Calculated properties

low-density non-crystalline InGaZnO<sub>4</sub> (mass density 5.24 g/cm³), O atom (neighbours Ga at 1.86 Å (which has 4 O), Ga at 2.02 Å (5 O), In at 2.24 Å (6 O), In at 2.37 Å (5 O); 3.37 Å from the defect) at an O vacancy (charge 0; the missing O was bonded to 2 Ga and 1 Zn; nearest metals Zn at 1.5 Å, Ga at 1.5 Å, Ga at 2.6 Å, In at 3.3 Å and In at 3.8 Å) by r2SCAN (remark: not checked against measurements; a learned potential made the glass; includes a lasting rearrangement of the glass; with the core hole its sign may differ) → initial-state ΔBE(O 1s) vs. the O mean in the defect-free film -0.17 eV, initial-state O 1s core-level binding energy shift relative to the same atom in the defect-free structure -0.79 eV